(111) face of bare copper, ordered monolayer of the thiol C2H6S (R-SH → RS* + ½ H2, R = ethyl), 4.55 molecules/nm², 1 per cell by optB88-vdW on rev-vdW-DF2 geometries (remark: this kind of calculation missed its lab check; without the metal adatoms that real thiolates bind; such changes were mostly too negative; noisy by about 0.05 eV) → change in work function after coating (Δφ) -1.32 eV
the Σ37 (750)[001] symmetric tilt grain boundary in bcc Nb by r2SCAN + Landauer transport (remark: this method missed its lab check) → specific resistance (resistance × area) 0.484 fΩ m², average reflection probability R 47.7 %, Landauer conductance per unit cross-sectional area 0.9851 ×10¹⁵ S/m²
the reaction Mo(PhMe)2(g) + 3 (CH3)3CNH2(g) → Mo(s) + 3 CH3C(CH2)CH3(g) + 3 CH3CN(g) + 4 C2H4(g) by rev-vdW-DF2 (remark: this method missed its lab check, putting depositions too far uphill) → ΔE$_{elec}$ of reaction 6.60 eV, reaction Gibbs energy at 200 °C with all gaseous species at partial pressures of 1 bar 0.74 eV, reaction Gibbs energy at 300 °C with all gaseous species at partial pressures of 1 bar -0.34 eV, reaction Gibbs energy at 400 °C with all gaseous species at partial pressures of 1 bar -1.41 eV
surface reaction CH$_{3}$I* → CH$_{3}$* + I* on the Si-terminated MnP-type RhSi(011) surface (axes b < a < c) by rev-vdW-DF2 (remark: not checked against measurements) → reaction energy with each species adsorbed separately -1.59 eV
gaseous MnH, name: manganese monohydride by r2SCAN-D4//ωB97X-D3(BJ) (remark: not checked against measurements) → vertical detachment energy (VDE) of the anion 0.72 eV
symmetric Σ13(510)[001] tilt boundary in an fcc iridium bicrystal by r²SCAN → shortest Ir–Ir interatomic distance 2.33 Å
amorphous Si$_{3}$N$_{4}$ with surface densities of 4.3 NH$_{2}$ and 4.3 NH per nm², (tert-butyl)phosphine adsorbed, 1.16 nm² supercell, gas pressure 10 Pa by transition-state theory on rev-vdW-DF2//r2SCAN+rVV10 (remark: not checked against measurements; one patch of a glass that a learned potential made; the slab has a lower form) → log10 θ$_{eq}$ of the intact molecule at 250 °C, neglecting reactions -8.4
unpassivated silicon (100) in the p(2×2) tilted-dimer structure, surface Si atom (bonded to 3 Si, and to C of the adsorbate; 0.3 Å below the adsorbate-free surface's top heavy atom) beside intact adsorbed RuCp2, adsorbed at a surface density of 0.85 × 10¹⁴ per cm² by HSE06 ΔSCF on r2SCAN+rVV10 geometries (remark: its lab check passed, but had no case like this; partly dissociated, with a bond stretched by over 18%) → Si 2p3/2 core-level binding energy (CLBE, from the surface's pre-adsorption vacuum level, aligned to one measured peak) 104.12 eV, ΔE$_{B}$(Si 2p3/2) relative to the substrate line -0.17 eV
C [Fd$\bar{3}$m], substitutional nickel dopant, total magnetization (μB): 3 for q = -1, 2 for q = -2 by HISS (remark: this method missed its lab check) → (-2/-1) level relative to the valence band maximum 5.03 eV, (-2/-1) level's depth below the conduction band minimum 0.99 eV
wurtzite AlN, aluminum on the nitrogen site, charge +1, spin 3/2, about C3v symmetry, nucleus: Al with 4 N at 1.87 to 1.90 Å, 4.91 Å from the atom with the most spin, mean of 6 alike by PBEsol on HSE06 geometries (remark: the isotropic part lacks core polarization) → ²⁷Al isotropic hyperfine coupling constant 4.86 MHz, ²⁷Al anisotropic hyperfine constant b (A∥ = a + 2b) 0.58 MHz
gas-phase reaction Hf(CH2Ph)(NMe2)3 → Hf(NMe2)3 + CH2Ph by a collision-limit estimate on ωB97M-V//PBE0-D3(BJ) (remark: not checked against measurements) → upper bound on log10(k∞/s⁻¹) at 200 °C -14.0, upper bound on log10(k∞/s⁻¹) at 300 °C -8.0, upper bound on log10(k∞/s⁻¹) at 400 °C -3.8
antipolar orthorhombic (Pbca) Hf$_{0.5}$Zr$_{0.5}$O$_{2}$ doped with 6.25 cat.% Si, epitaxially strained to the (111) plane of the polar phase at -2% biaxial strain, in its own lowest-energy orientation, single Hf$_{15}$Zr$_{15}$Si$_{2}$O$_{64}$ SQS by r2SCAN+rVV10 (remark: not checked against measurements) → min(a$_{pc}$, b$_{pc}$, c$_{pc}$) 4.969 Å, b$_{pc}$ (a$_{pc}$ ≤ b$_{pc}$ ≤ c$_{pc}$) 5.030 Å, length of the longest pseudocubic cell edge 5.181 Å